DFT results

CaLa2ScSe4 in P2/m by r2SCAN+rVV10 (remark: metallic, and in good metals electrons carry most of the heat) → Pugh's ratio B/G 1.88, longitudinal sound velocity 4.70 km/s, transverse sound velocity 2.62 km/s, average acoustic velocity 2.92 km/s, Debye temperature T_D 296 K, glass limit of κ_lat 0.64 W m⁻¹ K⁻¹
intermetallic Li3AuHg2In3 in #189 by r²SCAN → bare intraband plasma frequency ħω_p 5.45 eV, smallest eigenvalue of the unscreened plasma frequency tensor 5.32 eV, lowest plasmon energy ħω_pl 10.15 eV, Q_LSP (−ε′/ε″) at 633 nm 0.40, solar energy absorption of an opaque layer 31 %, visible light transmittance of a 10 nm film 18 %